First-principles data

LDA run on Ca3CoIn3Sn2 (P-62m, #189), V_Ca^{0}, 27-atom supercell, referenced to the pure elements (remark: doubtful: it includes the strain energy of another functional's geometry) finished: defect formation energy = 2.11 eV
MACE-MPA-0 (machine-learned potential) run on Hf4NbN4 (I4/m, #87) finished: mean atomic volume = 12.7 Å³/atom
HSE06 run on LaIrSiN (P4/nmm, #129), Sb_Ir, 1 in every 8 substituted finished: substitution energy E_sub = 4.11 eV
r²SCAN+D3(BJ)-ATM run on MgPd3O6 (Cmmm, #65), Au_Pd (6-fold site), 1 in every 12 substituted finished: total spin magnetic moment of the cell = 1 Bohr magnetons, maximum spin magnetic moment on a single atom = 0.303 Bohr magnetons
r2SCAN run on Rb2CdSbH (P21/m, #11) finished: mean atomic volume = 34.7 Å³/atom
r²SCAN-L run on LaAlGe (P63/mmc, #194) finished: density of states within about 0.4 eV of the Fermi energy = 0.432 states/eV per atom
PBEsol run on CoPt3 (I4/mmm, #139) finished: formation enthalpy = -0.04 eV per atom
HISS run on LaLuAl2O6 (P4/mmm, #123) (remark: doubtful: it includes the strain energy of another functional's geometry) finished: enthalpy of mixing ΔH_mix from the Pm-3m end members LaAlO3 and LuAlO3 = 8.510 meV atom⁻¹
HISS run on Sc2Al3Ge2 (C2/m, #12), (100) facet, 9.6 Å thick film finished: calculated bandgap = 0.00 eV
PBEsol run on MgAgBi (F-43m, #216), (110) facet, 7.0 Å thick film finished: vacuum work function = 4.17 eV
r2SCAN run on HfTi2C2N (P3m1, #156), N_C^{0} (next to 6 Ti), 54-site supercell finished: density of states within about 0.4 eV of the Fermi energy = 0.225 states/eV per atom
r2SCAN run on Ca2ZnGa4Al3 (P-4m2, #115) finished: length of lattice vector a = 4.255 Å, c = 10.91 Å
r2SCAN run on Ti2Nb2CN3 (P4/mmm, #123), (110) facet, 4.3 Å thick film finished: surface energy γ = 1.46 J/m^2
SevenNet-l3i5 (machine-learned potential) run on NbW3SSe7 (Pm, #6), V_W^{0} (site 3 of 3), 24-atom supercell, referenced to the pure elements (remark: doubtful: it includes the strain energy of another functional's geometry) finished: defect formation energy = 3.29 eV
HSE06 run on ScAl3Ir2CoNi (Cm, #8) (remark: doubtful: it includes the strain energy of another functional's geometry) finished: enthalpy of mixing ΔH_mix from the R-3m end members Sc4Ir2CoNi and Al4Ir2CoNi = 9.633 meV atom⁻¹
PBEsol run on Ta3Au2 (I4/mmm, #139), (001) facet, 7.6 Å thick film finished: density of states within about 0.2 eV of the Fermi energy = 0.973 states/eV per atom
r2SCAN run on GaAlNP (Cm, #8), V_Ga^{0} (next to 2 N), 36-site supercell finished: maximum host-atom displacement Δr_max = 0.642 Å
HISS run on Cd2HgS2Te (Imm2, #44) finished: calculated bandgap = 1.22 eV
HSE06 run on Na16Ba6N (Im-3m, #229), Ba_Na^{0} (6-fold site), 46-atom supercell, referenced to the pure elements (remark: doubtful: it includes the strain energy of another functional's geometry) finished: defect formation energy = 0.48 eV
HSE06 run on Zr2Pd2Ag2InAl (P-4m2, #115), Pb_In, 1 in every 4 substituted finished: density of states within about 0.4 eV of the Fermi energy = 0.289 states/eV per atom
r2SCAN run on Fe15Ni (Pm-3m, #221), Co_Fe (site 4 of 4), 1 in every 30 substituted finished: length of lattice vector a = 5.709 Å, average distance from the impurity site to the 8 nearest atoms = 2.452 Å, relative change in volume per atom = -0.340 %
r2SCAN run on ZrPdSb (Pnma), neutral Pd-on-Zr antisite, 24-atom cell, from the pure elements finished: defect formation energy = 1.24 eV
r²SCAN+SOC run on TaTi3C4 (Pm-3m, #221), B_C (next to 2 Ta and 4 Ti), 1 in every 16 substituted (remark: doubtful) finished: substitution energy E_sub = 0.77 eV
PBEsol run on SrAgCrTe3 (P21/m) finished: formation enthalpy = -0.60 eV per atom